Computed values

At the r2SCAN+rVV10 shifted to the HSE06 gap level, orthorhombic TlRbCl2F2 (Cmcm) shows a photon energy at which the direct absorption coefficient reaches 1 μm⁻¹ of 3.88 eV, a calculated offset of the absorption onset above the band gap of 0.38 eV, a photon energy at which the direct absorption coefficient reaches 10 μm⁻¹ of 4.74 eV, a direct-transition absorption coefficient α(589 nm) of 0.00 per μm and a η_max of an ideal 0.5 μm thick solar cell (direct transitions only) of 0.2 %.